First-principles data

DFT-r2SCAN gives Np2Rh3Ir3 [Pmmm, no. 47] a ⟨V_Bader⟩(Np) of 16.0 Å3, a ⟨V_Bader⟩(Rh) of 15.4 Å3 and a ⟨V_Bader⟩(Ir) of 17.6 Å3.